Calculated properties

Crystal  System  Functional  Remark  Result
polar Pca2₁ Hf0.25Zr0.75O2 containing Sr on 3.12% of cation sites together with compensating O-site vacancies on 1.56% of O sites  stress-free, one quasi-random Zr24Hf7SrO63 cell  DFT-PBEsol  not checked against measurements  lattice parameter a 5.260 Å; b-axis lattice parameter 5.048 Å; lattice parameter c 5.088 Å
a (100) superlattice of rutile TiO2 and SnO2  2 and 2 cation planes in turn, stress-free, space group Pc, the ideal rutile cell's axes  r2SCAN+rVV10  not checked against measurements  lattice parameter a 4.675 Å; unit cell parameter b 4.669 Å; c 3.086 Å; V/f.u. 33.68 Å3